[PBE+D3(BJ)] AsS6Se5Ta6 in #8, two solute atoms far from each other: shortest As···As pair distance d_min = 6.286 Å